Simulation summary

When ZnVSe2 (P-4m2) (on the lattice of VMnSe2) is calculated with LDA, the density of states N(E) averaged over approximately EF ± 0.4 eV is 1.105 states/eV per atom and the maximum local spin moment is 0.000 μB.
We ran PET-MAD-S 1.6 (machine-learned potential) on AlInAsSb (Pmm2) and found that its lowest zone-center optical phonon frequency (negative if imaginary) is 38.21 cm-1.
When Pb2GeSeTe2 (Imm2) is calculated with LDA, the average electron effective mass is 0.12 m₀.
We ran PET-OMat-S (machine-learned potential) on AlOsMn (P4/nmm) (-1% uniaxial strain along [100]) (remark: without LO-TO splitting) and found that its ω_max(Γ) is 362 cm-1.